DFT results

Sr8Co8O23 in Fmm2 / r2SCAN+U / avg. Bader vol. (Sr) 15.1 Å³ / avg. Bader vol. (Co) 7.4 Å³ / avg. Bader vol. (O) 12.0 Å³